Calculated properties

amorphous Ga2O3, O atom (bonded to 4 Ga; to 3 Ga without the defect; 3.95 Å from the defect) at an O vacancy holding one H (charge +1; as H on metal; the missing O was bonded to 3 Ga; nearest metals Ga at 1.8 Å, Ga at 2.2 Å, Ga at 2.3 Å, Ga at 3.1 Å and Ga at 3.6 Å) / r2SCAN meta-GGA (remark: not checked against measurements; a learned potential made the glass; without the cell's charged background, about 0.2 eV higher per unit of positive charge; with the core hole its sign may differ) / initial-state chemical shift of the O 1s binding energy from its mean in the defect-free film: 0.45 eV / initial-state O 1s core-level binding energy shift relative to the same atom in the defect-free structure: 0.15 eV
a-InGaZnO4 at a low density of 5.53 g/cm³, O atom (bonded to 3 In and 1 Zn; 3.81 Å from the defect) at an O vacancy with one H 2.5 Å away (charge -1; as H on metal; the missing O was bonded to 4 In; the metals nearest to the vacant site are In at 1.9 Å, In at 2.0 Å, In at 2.5 Å, In at 2.7 Å and Ga at 3.6 Å) / r2SCAN meta-GGA (remark: not checked against measurements; a learned potential made the glass; metals trap two of the electrons, and in HSE06 such forms are almost never as stable as charge +1; includes a lasting rearrangement of the glass; without the cell's charged background, about 0.2 eV higher per unit of positive charge; with the core hole its sign may differ) / initial-state chemical shift of the O 1s binding energy from its mean in the defect-free film: 0.72 eV / initial-state O 1s core-level binding energy shift relative to the same atom in the defect-free structure: 0.32 eV
a-InZnO (In:Zn = 1:2), O atom (bonded to 3 In and 1 Zn; 2.86 Å from the defect) at interstitial H (charge +1; as a hydroxyl; nearest metals Zn at 2.3 Å, Zn at 2.4 Å, Zn at 2.5 Å, In at 2.6 Å and Zn at 2.7 Å) / r2SCAN meta-GGA (remark: not checked against measurements; a learned potential made the glass; includes a lasting rearrangement of the glass; without the cell's charged background, about 0.2 eV higher per unit of positive charge; with the core hole its sign may differ) / initial-state chemical shift of the O 1s binding energy from its mean in the defect-free film: -0.08 eV / initial-state O 1s core-level binding energy shift relative to the same atom in the defect-free structure: 0.00 eV
amorphous indium gallium zinc oxide with an atomic ratio of In:Ga:Zn = 1:4:1, O atom (bonded to 3 Ga; 3.59 Å from the defect) at interstitial H (charge +1; as a hydroxyl; nearest metals Ga at 2.4 Å, Zn at 2.5 Å, Ga at 3.1 Å, Ga at 3.2 Å and Ga at 3.3 Å) / r2SCAN meta-GGA (remark: not checked against measurements; a learned potential made the glass; includes a lasting rearrangement of the glass; without the cell's charged background, about 0.2 eV higher per unit of positive charge; with the core hole its sign may differ) / initial-state chemical shift of the O 1s binding energy from its mean in the defect-free film: 0.81 eV / initial-state O 1s core-level binding energy shift relative to the same atom in the defect-free structure: 0.47 eV
amorphous Ga-Zn oxide (Ga:Zn = 5:1), O atom (bonded to 2 Ga and 1 Zn; to 2 Ga and 2 Zn without the defect; 3.10 Å from the defect) at an O vacancy (charge +2; the missing O was bonded to 2 Ga and 1 Zn; nearest metals Ga at 2.0 Å, Ga at 2.1 Å, Zn at 2.5 Å, Ga at 3.6 Å and Zn at 3.7 Å) / r2SCAN meta-GGA (remark: not checked against measurements; a learned potential made the glass; without the cell's charged background, about 0.2 eV higher per unit of positive charge; with the core hole its sign may differ) / initial-state chemical shift of the O 1s binding energy from its mean in the defect-free film: -0.27 eV / initial-state O 1s core-level binding energy shift relative to the same atom in the defect-free structure: 0.33 eV
a-GaZnO (Ga:Zn = 2:1), O atom (of a hydroxyl; neighbours Ga at 1.89 Å (which has 4 O), Ga at 2.14 Å (5 O); H at 0.979 Å; 0.98 Å from the defect) at interstitial H (charge +1; as a hydroxyl; nearest metals Ga at 2.3 Å, Ga at 2.6 Å, Ga at 2.7 Å, Ga at 3.1 Å and Ga at 3.3 Å) / r2SCAN meta-GGA (remark: not checked against measurements; a learned potential made the glass; includes a lasting rearrangement of the glass; without the cell's charged background, about 0.2 eV higher per unit of positive charge; with the core hole its sign may differ) / initial-state chemical shift of the O 1s binding energy from its mean in the defect-free film: 0.69 eV / initial-state O 1s core-level binding energy shift relative to the same atom in the defect-free structure: 0.70 eV
a-InZnO (In:Zn = 2:1), O atom (bonded to 4 In; 3.32 Å from the defect) at interstitial H (charge +1; as a hydroxyl; nearest metals Zn at 2.4 Å, In at 2.6 Å, In at 2.8 Å, In at 2.9 Å and In at 3.0 Å) / r2SCAN meta-GGA (remark: not checked against measurements; a learned potential made the glass; the structure isn't a minimum in HSE06; without the cell's charged background, about 0.2 eV higher per unit of positive charge; with the core hole its sign may differ) / initial-state chemical shift of the O 1s binding energy from its mean in the defect-free film: 0.13 eV / initial-state O 1s core-level binding energy shift relative to the same atom in the defect-free structure: 0.11 eV
amorphous indium gallium zinc oxide with an atomic ratio of In:Ga:Zn = 1:1:2, O atom (bonded to 2 In and 1 Ga; 2.66 Å from the defect) at an O vacancy holding two H (charge +2; as one H on metal and a hydroxyl; the missing O was bonded to 2 In and 2 Zn; nearest metals Zn at 1.9 Å, In at 2.2 Å, In at 2.5 Å, Zn at 2.6 Å and Ga at 3.3 Å) / r2SCAN meta-GGA (remark: not checked against measurements; a learned potential made the glass; without the cell's charged background, about 0.2 eV higher per unit of positive charge; with the core hole its sign may differ) / initial-state chemical shift of the O 1s binding energy from its mean in the defect-free film: 0.08 eV / initial-state O 1s core-level binding energy shift relative to the same atom in the defect-free structure: 0.30 eV